Computed values

formula & case & theory & remark & result \\
\hline
β-Ga2O3 (C2/m) containing Zr_Ga defects at 9.5×10²⁰ cm⁻³ (2.5% of all Ga sites) & ordered array of neutral impurities, 6 nearest-neighbor O, pure host's r2SCAN lattice, spin-orbit coupling neglected & r²SCAN & not checked against measurements & dopant scattering potential for electrons (rms matrix element times cell volume, between states 0.67 Å⁻¹ apart and 1.19 eV from the band edge) 18 eV Å³ \\
β-Ga2O3 (C2/m) with Ce on 4.17% of the Ga sites (1.6×10²¹ cm⁻³) & periodic array of neutral dopants, site beside 6 O, at the undoped r2SCAN lattice, site symmetry m, no spin-orbit coupling & TASK on r²SCAN geometries & not checked against measurements; dopant states pin the Fermi level, so the carrier count is an estimate & dopant scattering potential for electrons (rms matrix element times cell volume, between states 0.67 Å⁻¹ apart and 1.21 eV from the band edge) 41 eV Å³ \\
SnO2 (P42/mnm) with a substitutional sulfur concentration of 1.1×10²¹ cm⁻³ (2.08% of the oxygen positions) & periodic array of neutral dopants, at the undoped r2SCAN lattice, site symmetry m, no spin-orbit coupling & HSE06 on r²SCAN geometries & not checked against measurements; another form is close in energy, and other methods may prefer it & dopant scattering potential for electrons (rms matrix element times cell volume, between states 0.65 Å⁻¹ apart and 1.50 eV from the band edge) 22 eV Å³ \\
β-Ga2O3 (C2/m) containing Sn_Ga defects at 6.3×10²⁰ cm⁻³ (1.67% of all Ga sites) & ordered neutral dopants, site CN = 6 (O neighbors), undoped-host lattice (r2SCAN), site sym. m, w/o SOC & LAK on r²SCAN geometries & not checked against measurements & dopant scattering potential for electrons (rms matrix element times cell volume, between states 0.56 Å⁻¹ apart and 0.92 eV from the band edge) 97 eV Å³ \\
InGaZnO4:Sn (R3m, 25% substitution on the In site, [Sn] = 3.1×10²¹ cm⁻³) & crystalline, separate Ga and Zn layers, periodic dopants (q = 0), undoped r2SCAN cell, w/o SOC & r²SCAN & not checked against measurements & dopant scattering potential for electrons (rms matrix element times cell volume, between states 1.12 Å⁻¹ apart and 2.69 eV from the band edge) 32 eV Å³ \\
P-substituted Si3Ge (P-4m2 host, 0.694% P occupancy of the Si sites, 2.5×10²⁰ dopants per cm³) & ordered alloy, periodic array of neutral dopants, site beside 4 Si, at the undoped r2SCAN lattice, site symmetry -42m, no spin-orbit coupling & LAK on r²SCAN geometries & not checked against measurements; another form is close in energy, and other methods may prefer it & dopant scattering potential for electrons (rms matrix element times cell volume, between states 0.38 Å⁻¹ apart and 0.18 eV from the band edge) 6 eV Å³ \\
Ge:Sn (Fd-3m, [Sn] = 6.8×10²⁰ cm⁻³, 1.56% of Ge sites) & neutral dopants arranged periodically, fixed undoped r2SCAN cell, without spin-orbit interaction, Ec evaluated at L & HSE06 on r²SCAN geometries & not checked against measurements & dopant scattering potential for electrons (rms matrix element times cell volume, between states 0.96 Å⁻¹ apart and 0.02 eV from the band edge) 60 eV Å³ \\
nitrogen-doped GaAs (F-43m) with a dopant concentration of 6.9×10²⁰ atoms/cm³ (3.12% of the arsenic replaced) & regularly spaced neutral dopants, constrained to the pristine r2SCAN cell, no SO coupling & TASK on r²SCAN geometries & not checked against measurements & dopant scattering potential for electrons (rms matrix element times cell volume, between states 0.96 Å⁻¹ apart and 0.42 eV from the band edge) 310 eV Å³ \\
P-doped 4H-SiC (P6₃mc, 1.0×10²¹ cm⁻³, 2.08% of Si sites substituted) & neutral dopants periodically arranged on quasi-cubic sites (4 C neighbors, symmetry 3m), undoped lattice constants from r2SCAN, SOC omitted & TASK on r²SCAN geometries & not checked against measurements; another form is close in energy, and other methods may prefer it & dopant scattering potential for electrons (rms matrix element times cell volume, between states 1.18 Å⁻¹ apart and 0.00 eV from the band edge) 21 eV Å³ \\
3C-SiC:Te (F-43m, [Te] = 3.0×10²¹ cm⁻³, 6.25% of C sites) & regularly spaced neutral dopants, constrained to the pristine r2SCAN cell, no SO coupling & HSE06 on r²SCAN geometries & not checked against measurements & dopant scattering potential for electrons (rms matrix element times cell volume, between states 1.44 Å⁻¹ apart and 0.00 eV from the band edge) 190 eV Å³ \\
SnO2 (P42/mnm) with F on 1.56% of the O sites (8.6×10²⁰ cm⁻³) & periodic array of neutral dopants, at the undoped r2SCAN lattice, no spin-orbit coupling & r²SCAN & not checked against measurements & dopant scattering potential for electrons (rms matrix element times cell volume, between states 0.66 Å⁻¹ apart and 1.28 eV from the band edge) 51 eV Å³ \\
SnO2 (P42/mnm) with a substitutional lead concentration of 1.1×10²¹ cm⁻³ (4.17% of the tin positions) & regularly spaced neutral dopants, constrained to the pristine r2SCAN cell, no SO coupling & HSE06 on r²SCAN geometries & not checked against measurements & dopant scattering potential for electrons (rms matrix element times cell volume, between states 0.65 Å⁻¹ apart and 1.50 eV from the band edge) 170 eV Å³ \\